Compound	Symmetry	Case	Functional	Remark	Calculated widest gap in the density of states around E_F [eV]	Calculated gap between the highest occupied and lowest unoccupied levels [eV]
CuIrS2	P2_1/m, No. 11	titanium incorporated on the iridium sublattice (TiIr), 1/8 substitution	PBEsol	doubtful: the moment doesn't fit the electron count, so bands are partly filled on this k-mesh	0.725	0.000
YCuSe2	P2_1/c, No. 14	indium incorporated on the yttrium sublattice (InY), 1/8 substitution	HISS	-	1.605	1.605
Ba2SiSe4	P21/m	Sn substituting for Si, 1 in 4	DD-RSH-CAM	-	3.467	3.467
stannite Cu2CdSiTe4	-	-	PBEsol	-	0.343	0.343